Calculations on the etch step CCl4(g) → CCl3 (on 2 Pd) + Cl (on 3 Pd), where the CCl3 is held only through its Cl, with no bond from its C to the surface (CCl4 breaking its C-Cl bond) on bare palladium (111) facet (lateral cell area of 1.05 nm²) with r2SCAN+rVV10 (remark: r2SCAN+rVV10's magnetism here may be an artefact) yield a r(Cl-C) at the TS, bond broken of 1.95 Å and a lower bound on the barrier's imaginary frequency along the reaction coordinate at the transition state of 77 cm^-1.